intermetallic Rb2CaYbBi2 (P-4m2) by r2SCAN+rVV10 → calculated energy band gap 0.12 eV
intermetallic Y2Cu3AgGa4 (P-4m2) by r²SCAN → n(Ga 4s) per atom summed over filled states 1.2, centroid of the occupied Ga 4s PDOS (E_F = 0) -6.68 eV, n(Ga 4p) per atom summed over filled states 2.6, centroid of the occupied Ga 4p PDOS (E_F = 0) -2.81 eV